Simulation summary

Within PBEsol on HSE06 geometries, an N vacancy (charge -1; 1.3 Å into the GaN from the interface at the Ga face (0001) of GaN; nearest its centre are O at 0.3 Å, Ga at 2.0 Å and Ga at 2.0 Å) in a stack of SiO$_{2}$/GaN structure with polar interfaces (remark: atoms' shifts narrowly missed their lab check; one small model of the interface; atoms move off their sites) is found to have a change in N 1s binding energy on introducing the defect (initial-state model, single atom, higher in value of 2 kinds of site 3.1 Å from the defect centre) of -0.60 eV, a defect-induced ΔE$_{B}$(N 1s) (initial state, averaged over 3 atoms 3.2 Å from the defect center, lower of 2 distinct values there) of -0.34 eV, a change in N 1s binding energy on introducing the defect (initial-state model, single atom, higher in value of 2 kinds of site 3.2 Å from the defect centre) of -0.24 eV, an initial-state shift in the 1s binding energy of one oxygen atom caused by the defect centered 3.2 Å away of -0.31 eV, a defect-induced initial-state N 1s binding-energy shift for one atom 3.3 Å from the defect center (lower-valued of 2 site types at that distance) of -1.27 eV and a defect-induced N 1s XPS binding energy shift in the initial-state approximation, averaged over the 2 atoms forming the higher-valued of 2 sets located 3.3 Å from the center of the defect of -0.31 eV.